Simulation summary

Compound	Symmetry	Functional	Remark	Result
La4C2I5	C2/m	r2SCAN+rVV10	-	net spin moment 0.00 μB/atom
Ca4Gd3At17	Cm	DFT (r2SCAN)	the magnetic order is undecided	largest local moment 7.03 μ_B; magnetisation μ0M 0.20 T; E(lowest non-FM order) − E(FM) 0.0 meV per magnetic atom
Zr2ON2	Fddd	DFT (r2SCAN)	-	D_calc 5.36 g/cm3; cohesive energy Ec 6.98 eV per atom
Li2Zn2O3	C2	DFT (r2SCAN)	-	volume per atom 9.9 Å^3/atom
NaCuNi2O6	C2/m	DFT (r2SCAN)	-	E_f -1.00 eV per atom
CsFeHfTe4	Cm	DFT (r2SCAN)	-	largest local moment 3.43 μ_B; magnetisation μ0M 0.00 T; E(lowest non-FM order) − E(FM) -215 meV per magnetic atom
RbCu2F6	I41/amd	r2SCAN+rVV10	-	maximum spin polarization of the current over all directions 98 %; largest altermagnetic splitting between spin-up and spin-down bands 0.54 eV; average altermagnetic spin splitting 0.184 eV; energy of the lowest non-altermagnetic order relative to the lowest altermagnetic order 9.1 meV per magnetic atom
KMn2AsS	I4mm	DFT (r2SCAN)	-	E_f -0.94 eV per atom